## Rh3Sn (#194)
PBE results
bulk modulus: 202 GPa

## KHgVO4 (#63)
r2SCAN results
bulk modulus: 50 GPa

## LiClO4 (lithium perchlorate) (#82)
r2SCAN results
bulk modulus: 8 GPa

## hexagonal Laves phase MoBe2
r2SCAN results
bulk modulus: 206 GPa